Computed values

α-cristobalite SiO2(101) surface with 4.9 single silanol groups per nm², band of the rock of CH3 bonded to Si (the highest in wavenumber of 3 such; 3 modes per cell) at the reacting site before the step O-SiMe3* + ZnEt2 → O-ZnEt* + SiMe3Et (earlier: SiMe3(NMe2) binds at O-H and loses NMe2 as HNMe2), simulation cell of 1.6 nm² by PBEsol (remark: not checked against measurements; rough, from few k-points) -> integrated IR absorption intensity per cell, summed over both in-plane polarisations 370 km/mol
monoclinic hafnia (#14), (Cu_i–Sn_Hf) defect complex, charge +2, spin 1/2, about C1 symmetry, nucleus: Cu with 4 O at 1.90 to 1.93 Å, 1 Sn at 2.53 Å and 1 Hf at 2.56 Å, part of the defect and with the most spin by r²SCAN on HSE06 geometries (remark: not checked against measurements) -> ⁶³Cu quadrupole coupling constant CQ 9.81 MHz
amorphous gallium zinc oxide with an atomic Ga:Zn ratio of 1:1, Zn atom (neighbours O at 1.86, 1.92, 2.05 and 2.28 Å; nearest metal Ga at 2.73 Å; 1.53 Å from the defect) at an O vacancy (charge +2; the missing O was bonded to 2 Ga and 1 Zn; nearest metals Zn at 1.5 Å, Ga at 2.1 Å, Ga at 2.9 Å, Zn at 3.1 Å and Ga at 3.3 Å) by r2SCAN (remark: not checked against measurements; a learned potential made the glass; includes a lasting rearrangement of the glass; without the cell's charged background, about 0.2 eV higher per unit of positive charge; with the core hole its sign may differ) -> initial-state Zn 1s binding energy relative to the average for zinc in the defect-free film 0.64 eV, initial-state contribution to the Zn 1s binding energy shift, referenced to the same atom with no defect present 0.79 eV
β-Si3N4 (0001) surface without adsorbates, Si atom (in H6NSi3; bonded to 2 H and N, and to N of the surface; Si-N 1.76 Å, Si-surface N 1.78 Å; one of 2 alike) of reacted trisilylamine (split into H6NSi3 (on N and Si) and 3 × H (on Si)), at a coverage of 0.67/nm² by r²SCAN+rVV10 (remark: the surface is metastable, as it has a lower form; other products may be lower) -> shortest Si-H bond distance 1.47 angstrom, longest Si–H bond 1.48 angstrom, height h above the top non-H atom of the adsorbate-free slab 1.5 angstrom
wurtzite AlN (P63mc), Ca on Al's site next to Ga on Al's site, charge 0, spin 1/2, about C1 symmetry by r²SCAN on HSE06 geometries -> total spin population on the Al atoms 0.00 electrons, total spin population on the Ca atoms 0.05 electrons, total spin population on the Ga atoms -0.01 electrons, total spin population on the N atoms 0.96 electrons
polar orthorhombic (Pca21) Hf0.5Zr0.5O2 with Ho on 6.25% of the cation sites and compensating vacancies on 1.56% of the O sites, stress-free, single Hf15Zr15Ho2O63 special quasirandom structure, collective polarization reversal through the Pbcm intermediate with oxygen crossing the cation planes by LDA (remark: the same calculation in r2SCAN+rVV10 missed its lab check; real films switch at far lower fields) -> forward-switching intrinsic Ec, from the steepest gradient of the energy–polarization path 18.2 MV/cm, theoretical intrinsic coercivity from the steepest slope of the polarization-reversal path, backward 16.6 MV/cm
amorphous In-Ga oxide (In:Ga = 1:5), O atom (bonded to 3 Ga; 2.81 Å from the defect) at an O vacancy (charge +2; the missing O was bonded to 3 Ga; nearest metals Ga at 1.9 Å, Ga at 1.9 Å, Ga at 2.0 Å, Ga at 3.5 Å and Ga at 3.6 Å) by r2SCAN (remark: such values missed their lab check; a learned potential made the glass) -> C_Q(¹⁷O) 5.97 MHz, asymmetry parameter η of the electric field gradient tensor 0.20
amorphous gallium zinc oxide with an atomic Ga:Zn ratio of 1:5, Ga atom (bonded to 4 O at 1.81 to 1.94 Å), pristine, quenched model 4 by LAK on r²SCAN geometries (remark: such values missed their lab check; a learned potential made the glass) -> C_Q(⁷¹Ga) 21.1 MHz
amorphous In-Ga-Zn oxide (In:Ga:Zn = 3:2:1), H atom (neighbours Ga at 1.60 Å (which has 3 O), Zn at 2.24 Å (4 O); nearest O at 2.53 and 2.54 Å) at an O vacancy with one H 2.0 Å away (charge -1; as H on metal; the missing O was bonded to 3 In and 1 Ga; the metals nearest to the vacant site are Ga at 1.8 Å, In at 1.8 Å, In at 2.2 Å, In at 2.4 Å and Ga at 3.8 Å) by r2SCAN (remark: such values missed their lab check, which had only other elements; a learned potential made the glass; it may ionize in a larger cell; metals trap two of the electrons, and in HSE06 such forms are almost never as stable as charge +1) -> ²H C_Q 0.068 MHz, asymmetry parameter η of the electric field gradient tensor 0.10
m-zirconium dioxide, C_i defect, N↑ − N↓ equivalent to 1 μB at q = +3 and 0 μB at q = +2, higher-lying local minimum at q = +3 by r2SCAN (remark: one charge is never the lowest (negative U); this method missed its lab check) -> trap level Et − Ev (3+/2+) 0.39 eV, trap depth Ec − Et (3+/2+) 3.77 eV
a-SnO2, reaction Sn-O + HBr → Sn-Br + H-O of one molecule with one Sn-O bond, representative scissile bond of 2.06 Å, attacked Sn center 5-fold coordinated by O, departing O 3-fold by Sn, angled 119° and 131° from that bond by r²SCAN+rVV10 (remark: this method missed its lab check on reaction energies; a learned potential made the glass; other bonds change too; the search is unsure in glasses with a metal; the molecule falls apart with no barrier) -> ΔEr with respect to the isolated gas molecule and the empty glass host (exothermic if < 0) 2.85 eV
ZrN (Fm-3m), in biaxial tension in (100), equal strains in the plane, free along its normal by r2SCAN -> initial biaxial modulus 609 GPa
amorphous indium gallium oxide with an atomic In:Ga ratio of 2:1, O atom (neighbours Ga at 1.88 Å (which has 4 O), Ga at 1.91 Å (4 O), In at 2.30 Å (6 O), In at 2.34 Å (6 O); 3.99 Å from the defect) at an O vacancy holding one H (charge +1; as H on metal; the missing O was bonded to 3 In and 1 Ga; nearest metals In at 2.2 Å, In at 2.2 Å, In at 2.2 Å, Ga at 2.3 Å and Ga at 4.0 Å) by HSE06 ΔSCF on r²SCAN geometries (remark: not checked against measurements; a learned potential made the glass; without the cell's charged background, about 0.2 eV higher per unit of positive charge) -> O 1s chemical shift in binding energy, referenced to the average of all O sites in the defect-free film 0.52 eV
CH3 adlayer on Al-terminated Ni2Al3(10-11), A = 1.21 nm² by r²SCAN+rVV10//rev-vdW-DF2 (remark: not checked against measurements) -> mean energy of adsorption per adsorbed species at 10.8 nm⁻² (more negative = stronger binding, zero = unbound) -1.83 eV
Cr adatom on Rh(110) by PBEsol -> nearest-neighbor Rh distance at the saddle point of the minimum-barrier hop 2.25 angstrom, perpendicular height at the transition state for the most favourable hop, referenced to the clean surface's highest atom 0.99 angstrom, Bader charge at the transition state of the lowest-barrier hop 0.73 e, magnitude of the Hirshfeld atomic spin population N↑ − N↓ of the adatom at the easiest hop's saddle point 2.58 μ_B
silicon, (Se_Si–Bi_Si) defect complex, charge-state-specific ground-state geometry by r2SCAN -> relaxation volume of the defect with charge 0 18.2 Å3, slope of the defect formation energy versus biaxial strain in the (001) plane (tensile positive) for charge state 0 -139 meV/%, strain sensitivity of the defect formation energy under [110] uniaxial tensile stress, signed minimum over orientations (q = 0) -90 meV/%, strain sensitivity of the defect formation energy under [110] uniaxial tensile stress, signed maximum over orientations (q = 0) -41 meV/%